Computed values

monoclinic SnSi5C6 (Cm), +1.2% equibiaxial strain in (001); GFN1-xTB (tight binding); volume 11.7 Å³/atom